First-principles data

Calculations on P on Si's site next to P on Si's site in β-Si3N4 (space group P63/m) (charge -1, spin 1/2, about C1 symmetry, nucleus: N with 2 Si at 1.73 Å and 1 P at 1.76 Å, 1.76 Å from the atom with the most spin) with DD-PBE0 on HSE06 geometries (remark: this charge is never the stable one) yield an isotropic hyperfine parameter A_iso of ¹⁴N of 0.91 MHz, a dipolar hyperfine coupling T of ¹⁴N (A∥ = A_iso + 2T) of 2.55 MHz, a ¹⁴N nuclear quadrupole coupling constant of -2.90 MHz and a Voronoi spin population of the atom of 0.056 electrons.